Simulation summary

Within hybrid DFT (HSE06), interstitial Nb in diamond cubic Si [Fd-3m] (net spin 2 μB at charge +1 and 1 μB at charge 0) (remark: such values missed their lab check) is found to have an emission linewidth at 0 K for electron capture by the +1 charge state of 0.10 eV.
An H atom (neighbours Ga at 1.56 Å (which has 3 O); nearest O at 2.56 and 2.59 Å) at an O vacancy holding one H (charge -1; as H on metal; the missing O was bonded to 1 In and 2 Ga; nearest metals Ga at 1.4 Å, In at 1.9 Å, Ga at 2.1 Å, In at 3.4 Å and Ga at 3.5 Å) in amorphous phase of In-Ga-Zn-O with 1:4:1 cation stoichiometry was studied in LAK on r2SCAN geometries (remark: such values missed their lab check, which had only other elements; a learned potential made the glass; metals trap two of the electrons, and in HSE06 such forms are almost never as stable as charge +1), where its electric quadrupole coupling constant C_Q of the ²H nucleus equals 0.077 MHz and its quadrupolar asymmetry parameter ηQ equals 0.06.
An O atom (bonded to 3 In and 1 Ga; 3.77 Å from the defect) at interstitial H (charge +1; as a hydroxyl; nearest metals Zn at 2.5 Å, Zn at 2.6 Å, Ga at 2.7 Å, In at 2.7 Å and In at 2.9 Å) in amorphous In-Ga-Zn oxide (In:Ga:Zn = 2:2:1) was studied in DFT (r2SCAN) (remark: not checked against measurements; a learned potential made the glass; without the cell's charged background, about 0.2 eV higher per unit of positive charge; with the core hole its sign may differ), where its O 1s binding energy shift in the initial-state approximation, relative to the O mean in the pristine film equals 0.27 eV and its change in the atom's initial-state O 1s binding energy on introducing the defect equals 0.28 eV.
perovskite SrTiO3 with 1 Hf for Ti in 4 formula units ((001) film clamped to the lattice of LaNiO3, space group P4, pseudocubic axes a ≤ b, single domain at 0 K and fixed strain) was studied in r2SCAN+rVV10 with PBEsol's Born charges and ε∞ (remark: this method missed its lab check; for one orientation of the dopants; the cell is polar, so this may be a frozen ferroelectric's response; omits the quantum motion that keeps real SrTiO3 non-polar), where its avg. static dielectric constant κ equals 48.4, its static relative permittivity along the film normal equals 39.9, its εs along a equals 52.6, its b-axis static dielectric constant equals 52.6 and its zero-frequency relative permittivity for E ∥ c equals 39.9.
Within RPBE//r2SCAN+rVV10, the reaction 1/2 F2(g) → F(surface) on Ir(111) surface carrying 7.9 adsorbed fluorine atoms per nm², with no termination before adsorption (lateral cell area of 0.76 nm²) (remark: r2SCAN+rVV10 missed its lab check) is found to have a mean ΔE_rxn from zero up to this coverage of -2.09 eV and a mean reaction energy between 5.2 nm⁻² and this coverage of -2.02 eV.
Within ωB97M-V without VV10//ωB97X-D3(BJ), gaseous GaMe2Ph (name: dimethyl(phenyl)gallium) (remark: not checked against measurements) is found to have a mean static electronic polarisability of 18.5 Å³.
the gas-phase reaction MoOCl4 + Si(NH2)(OSiH3)3 → Mo(NHSi(OSiH3)3)(OH)Cl4 (second reactant: a molecular model of an amino group on oxide; surface modeled: silicon oxynitride) was studied in ωB97X-D3(BJ), where its Hirshfeld charge of Mo in the first reactant equals 0.82 e, its reacting H-N bond distance in reactant 2 equals 1.01 Å and its H–N Mayer bond order in the second reactant (reacting bond) equals 0.93.
the pre-reaction complex of the gas-phase protolysis AlCl3 + H2O2 → Al(OOH)Cl2 + HCl (multiplicity: singlet) was studied in PW6B95-D3(BJ)//ωB97X-D3(BJ) (remark: not checked against measurements), where its enthalpy relative to the separated reactants at 298 K equals -100.6 kJ/mol.
Within DFT (r2SCAN), a Hf atom (bonded to 7 O at 2.17 to 2.32 Å and 1 N at 2.39 Å; 2.7 Å into the amorphous HfO2 from the electrode's outer plane) in a stack of TaN(001)/amorphous HfO2/TaN(001) (remark: one small model of the interface) is found to have a Bader charge on Hf in the ground state of 2.32 e and a change in the atom's electron count on creating its core hole, for bands within about 1 eV of the Fermi level of 0.04.
Within LDA on r2SCAN geometries, the extrinsic stacking fault on (0001) in BeO [P63mc] is found to have a change in electron potential energy across the fault in the direction of the cation face of -0.407 eV.
gaseous Ge(SiH3)3⁻ (singlet, anion of: tris(silyl)germanium) was studied in ωB97X-D3(BJ), where its stockholder (Hirshfeld) charge on Ge equals -0.30 e and its Hirshfeld charge on each silyl ligand equals -0.23 e.
Hg on Ga's site in beta-Ga2O3 [C2/m] (on the Ga site with 6 O neighbours at a mean 2.00 Å, net spin 1 μB at charge 0 and 0 μB at charge -1) was studied in r2SCAN + one-dimensional multiphonon theory with HSE06 coupling (remark: depends on where the coupling is taken; such values missed their lab check badly, and real capture can be far faster), where its σn (direct multiphonon, 300 K, q = 0) equals 2.7e-18 cm².
the cleavage of the Si–N bond of the silicon nitride cluster model SiF3-N(SiH3)2 by H2SO4 in aqueous solution (extra explicit H2O: 3, etchant: 1 mol/L, preassociated, mechanism: associative) was studied in PBE0-D3(BJ)/SMD//B3LYP-D4 (remark: this method missed its lab check; ωB97M-V's Si-N barriers are far below those from measured etch rates), where its Gibbs free energy barrier at 25 °C (largest rise from the reactants or any preceding minimum) equals 53.7 kJ/mol and its log10 k (Eyring, per bond, k in s⁻¹, 25 °C, 1 M preassociated etchant) equals 3.4.
Within CCSD(T)//ωB97X-D3(BJ), the reaction IrO2H(g) + e⁻ → Ir(O)H⁺(g) + O(g) + 2e⁻ (remark: not checked against measurements; a large triples correction) is found to have a thermodynamic threshold (T = 0 K) of 15.50 eV.
Be-doped rutile TiO2 with 1 Be replacing Ti and 2 interstitial H per 16 formula units (lowest-energy configuration found, relaxed to zero stress, space group P1, ideal rutile axes with a ≤ b, single domain at 0 K and constant strain) was studied in DFT (LDA) (remark: the same calculation in r2SCAN+rVV10 missed its lab check; the rutile cell is partly reconstructed; the rutile cell can't hold a distortion that may lower it; the cell is polar, so this may be a frozen ferroelectric's response; undoped rutile TiO2 comes out much too soft), where its smallest principal component of the static permittivity tensor equals 79.5, its intermediate principal static dielectric constant equals 93.0 and its largest eigenvalue of the static dielectric tensor equals 168.
The reaction O-TaCl4* + BH3 → O-TaHCl3* + BH2Cl (ligand swap with a co-reactant; following O-H* + TaCl5 → O-TaCl4* + HCl; the grafted Ta is bonded to one O and one OH of the surface) on α-cristobalite SiO2(101) surface with a single-silanol density of 4.9 nm⁻² (1.63 nm² slab cell) was studied in transition-state theory on r2SCAN+rVV10 (remark: not checked against measurements; the products lie above the transition state; the saddle may be that of another motion), where its log10 of the number of barrier crossings per second per free site from the gas at 1 Torr, 100 °C equals -0.3, its log10 of the number of barrier crossings per second per free site from the gas at 1 Torr, 200 °C equals 0.7, its log10 of the number of barrier crossings per second per free site from the gas at 1 Torr, 300 °C equals 1.4, its log10 of the number of barrier crossings per second per free site from the gas at 1 Torr, 400 °C equals 1.8, its log10 of the rate constant in s⁻¹ from the adsorbed state at 100 °C equals 0.2 and its log10 of the rate constant in s⁻¹ from the adsorbed state at 200 °C equals 3.4.
the reaction Nb(CH3)3Cl2* + SiH3* → Nb(CH3)3Cl* + SiH3Cl* on Si-terminated NbSi2(10-12) was studied in RPBE//rev-vdW-DF2 (remark: this method puts whole depositions too far uphill), where its surface reaction energy ΔE, each adsorbate in its own cell equals -0.40 eV.
an isolated Ru adatom at the A-type step (square microfacet) of Ru(0001), with every third edge site occupied by Ge was studied in transition-state theory on RPBE with PBEsol's prefactor (remark: the same calculation in r2SCAN+rVV10 missed its lab check on barriers; functionals disagree on its spin; the added element's arrangement is assumed), where its k_terrace per path for hopping (T = 25 °C) equals 11 s⁻¹, its k_terrace per path for hopping (T = 100 °C) equals 2200 s⁻¹, its k_terrace per path for hopping (T = 250 °C) equals 950000 s⁻¹ and its k_terrace per path for hopping (T = 400 °C) equals 2.7e+07 s⁻¹.
Within optB88-vdW//rev-vdW-DF2, the reaction Co(iPr-amd)* → Co* + iPr-amd* on Al/Co-terminated CoAl(110) (iPr-amd: N,N'-diisopropylacetamidinate) (remark: this method puts whole depositions too far uphill; the program warned about an electronic state) is found to have a surface reaction energy ΔE, each adsorbate in its own cell of 0.06 eV.
Within ωB97M-V//ωB97X-D3(BJ), gaseous CoI(CO)3 (name: tricarbonyliodocobalt) (remark: not checked against measurements; the double hybrid and the other functionals disagree; a ground state's spin is unsure; probably a little low, as the bonds to iodine come out too short) is found to have an EA_vert of 1.40 eV.
A surface O atom (bonded to 2 Hf, and to Hf of the adsorbate; 0.7 Å below the adsorbate-free surface's top heavy atom) beside the adsorbed product of the step O-H* + O-Hf(OMe)3* → (O)2Hf(OMe)2* + MeOH (earlier: Hf(OMe)4 monomer binds at O-H and loses OMe as MeOH) on monoclinic HfO2(-111) hydroxylated to 2.3 bridged and 2.3 terminal OH groups/nm² (adsorption density 0.76 nm⁻²) was studied in r2SCAN on r2SCAN+rVV10 geometries (remark: the product may have lower forms), where its Bader charge on O in the ground state equals -1.31 e and its O Bader charge (core-hole state, incl. hole charge) equals -0.79 e.
Within LAK on r2SCAN geometries, an O atom (bonded to 2 In and 2 Zn; 3.97 Å from the defect) at interstitial H (charge -1; as a hydroxyl; nearest metals Zn at 2.4 Å, In at 2.6 Å, Zn at 2.6 Å, In at 2.7 Å and Zn at 2.9 Å) in amorphous phase of In-Ga-Zn-O with 5:1:3 cation stoichiometry (remark: such values missed their lab check; a learned potential made the glass; it may ionize in a larger cell; metals trap two of the electrons, and in HSE06 such forms are almost never as stable as charge +1; includes a lasting rearrangement of the glass) is found to have a C_Q (e²qQ/h) of ¹⁷O of 1.58 MHz.
boron substituting for aluminum at the 180-degree domain wall on (21-30) in wurtzite AlN (IDB* inversion boundary, one kink per 2½ unit cells, kink-migration step, biaxial strain of +2% ⊥ P, defect charge q = 0, one defect per 82 Å² of boundary) was studied in PBEsol on r2SCAN+rVV10 geometries (remark: not checked against measurements), where its domain-wall binding energy of the defect (positive = bound) equals 0.125 eV and its abs(E_domain 1 − E_domain 2) of the defect equals 0.000 eV.
Within CCSD(T)//ωB97X-D3(BJ), electron-impact ion-pair formation from gas-phase Si(NCO)2 yielding Si(NCO)⁺ and NCO⁻ (remark: not checked against measurements) is found to have a thermodynamic threshold (T = 0 K) of 8.07 eV.
the reaction TaCp(CO)4* → TaCp(CO)3* + CO* on Al-terminated Al3Ta(110) precovered with 17.2 Al per nm² (1.86 nm² cell) was studied in rev-vdW-DF2, where its tantalum-carbon distance in the activated complex (bond being broken) equals 2.39 Å, its ν‡ (magnitude of the imaginary frequency, fixed slab) equals 173 cm-1, its transition-state net Bader charge of the adsorbate equals -1.49 e and its zero-point vibrational energy correction to the forward reaction barrier equals 0.00 eV.
Within r2SCAN on PBEsol geometries, randomly distributed substitutional Al on Ta sites in cubic TaN [Fm-3m] (concentration 12% on the tantalum sublattice, 5.8 per 100 sites overall) (remark: the perfect host distorts too) is found to have a density of states at the Fermi level of 0.28 states/(eV atom).
Within DD-RSH-CAM, a Pd interstitial defect (Pd_i) in orthorhombic PbZrO3 [Pbam] (remark: this charge state isn't settled) is found to have a Pd–O nearest-neighbour bond length for charge +4 of 1.99 Å, a Pd–O nearest-neighbour bond length for charge +3 of 1.98 Å, a Pd–O nearest-neighbour bond length for charge +2 of 2.01 Å, a Pd–O nearest-neighbour bond length for charge 0 of 2.10 Å, a Pd–O nearest-neighbour bond length for charge -2 of 2.32 Å and a Pd–O nearest-neighbour bond length for charge -4 of 2.27 Å.
a slab model of the monoclinic Hf0.5Zr0.5O2 (011) surface (P21/c, free-standing, 8 cation layers) (alternating Hf and Zr planes, 3 O replaced by NH per 38 Å² cell on each surface) was studied in PBEsol on r2SCAN+rVV10 geometries (remark: not checked against measurements), where its surface energy per unit area (mean of both faces, relative to the crystal and free NH3 and H2O at 0 K) equals 2.68 J m⁻², its E_rel w.r.t. bulk monoclinic P21/c, NH3(g) and H2O(g) at 0 K equals 784.8 meV per cation and its energy of reaction of the bare film with NH3 to release H2O, per O replaced by NH (exothermic if negative) equals 0.874 eV.
Within DFT (r2SCAN), a Ga atom (bonded to 5 O; 2.98 Å from the defect) at an O vacancy holding two H (charge 0; as two H on metals; the missing O was bonded to 3 In; nearest metals In at 2.0 Å, In at 2.2 Å, In at 2.3 Å, Ga at 3.0 Å and Zn at 3.1 Å) in amorphous phase of In-Ga-Zn-O with 4:2:3 cation stoichiometry (remark: not checked against measurements; a learned potential made the glass; with the core hole its sign may differ) is found to have a Ga 1s binding energy shift in the initial-state approximation, relative to the Ga mean in the pristine film of 0.00 eV and a change in the atom's initial-state Ga 1s binding energy on introducing the defect of -0.01 eV.
the reaction cyclo[C(CHCH)CHCHCHCHCH]* → cyclo[C(CHCH)CCHCHCHCH]* + H* on Mo(321) was studied in r2SCAN+rVV10//rev-vdW-DF2 (remark: not checked against measurements), where its surface reaction energy ΔE, each adsorbate in its own cell equals -0.21 eV.
Within DFT (r2SCAN), fcc Cu symmetric tilt Σ5 (310)/[001] GB with Pb solute (Γ = 1/0.81 atoms/nm²) (remark: this method missed its lab check) is found to have a segregation energy at the most stable site, relative to a substitutional site in bulk Cu (negative = favorable segregation) of -1.39 eV.
The reaction Cl* + H* → HCl(g) (recombinative desorption) at neighbouring atoms of two dimers in one row (Si-Cl and Ge-H) on otherwise clean Si0.5Ge0.5(001)-2×1, strained to the lattice of Si (−2.0%) (2.36 nm² cell) was studied in transition-state theory on HSE06-D3(BJ)//r2SCAN+rVV10 (remark: r2SCAN+rVV10 missed its lab check on barriers; one random arrangement of the alloy; the products lie above the transition state; the saddle may be that of another motion), where its log10 k (k in s⁻¹) at 400 °C equals 0.7, its log10 k (k in s⁻¹) at 600 °C equals 3.7, its log10 k (k in s⁻¹) at 800 °C equals 5.6 and its log10 k (k in s⁻¹) at 1000 °C equals 6.8.